{"formula": "Ca2CuO2Br", "sg": "R-3m", "case": "on the lattice of Ca2CuO2Cl", "xc": "DFT (r2SCAN)", "mean NN distance [Å]": 2.147, "avg. NN distance at the Br site (6 neighbors) [Å]": 3.022}
{"formula": "L10 IrMn", "case": "+1.8% shear strain between [110] and [001]", "xc": "DFT (r2SCAN)", "mean NN distance [Å]": 2.626, "shortest Mn nearest-neighbour distance [Å]": 2.626, "largest Mn–ligand distance in the first coordination shell [Å]": 2.762}
{"formula": "SrZnO2", "sg": "Cmcm", "case": "on the lattice of BaZnO2", "xc": "hybrid DFT (HSE06)", "mean NN distance [Å]": 2.195, "avg. NN distance at the Sr site (6 neighbors) [Å]": 2.719}
{"formula": "SrZrP2O8", "sg": "C2/m", "case": "on the lattice of BaZrP2O8", "xc": "DFT (r2SCAN)", "mean NN distance [Å]": 1.678, "avg. NN distance at the Sr site (6 neighbors) [Å]": 2.767}
{"formula": "Cu2Se", "sg": "P43212", "case": "on the lattice of Cu2S", "xc": "DFT-PBEsol", "mean NN distance [Å]": 2.306, "avg. NN distance at the Se site (6 neighbors) [Å]": 2.326}
{"formula": "Ti3C2Ge", "sg": "P63/mmc", "case": "+1.6% biaxial strain in the (0001) plane, other dimensions held", "xc": "DFT (r2SCAN)", "mean NN distance [Å]": 2.236, "shortest C nearest-neighbour distance [Å]": 2.106, "largest C–ligand distance in the first coordination shell [Å]": 2.221}
{"formula": "GaSe", "sg": "C2/m", "case": "on the lattice of GaTe", "xc": "r2SCAN+D3(BJ)", "mean NN distance [Å]": 2.489, "avg. NN distance at the Se site (3 neighbors) [Å]": 2.545}
{"formula": "AuZnAl4", "sg": "I41/amd", "case": "on the lattice of NiZnAl4", "xc": "DFT (r2SCAN)", "mean NN distance [Å]": 2.482, "avg. NN distance at the Au site (8 neighbors) [Å]": 2.524}